Simulation summary

[r²SCAN+U] MnGe(BO₃)₂ in R3̄: maximum phonon wavenumber = 1400 cm⁻¹, highest zone-center longitudinal optical phonon frequency = 1400 cm⁻¹, mean vibrational frequency = 555 cm⁻¹, Debye temperature from the mean lattice vibrational frequency = 1065 K, largest phonon band gap = 264 cm⁻¹, zero-point energy = 103.2 meV per atom
[r²SCAN] MgZrTeO₆ in P3̄1c: avg. on-site spring constant k of Mg = 85 N/m, avg. on-site spring constant k of Zr = 357 N/m, avg. on-site spring constant k of Te = 756 N/m, avg. on-site spring constant k of O = 228 N/m